DFT results

1. clean β-Si$_{3}$N$_{4}$(0001) surface, surface Si atom (bonded to 3 N, and to F of the adsorbate; 0.2 Å below the adsorbate-free surface's top heavy atom) beside reacted hexafluorobutadiene (split into C2F3 (on N and Si), C2F2 (on N and Si) and F (on Si)), adsorbed at a surface density of 0.67 × 10¹⁴ per cm²: r2SCAN+rVV10 (remark: the surface is metastable, as it has a lower form; other products may be lower) min. Si-N bond distance 1.71 Å, length of the longest silicon–nitrogen bond 1.77 Å, surface–adsorbate Si–F bond length 1.57 Å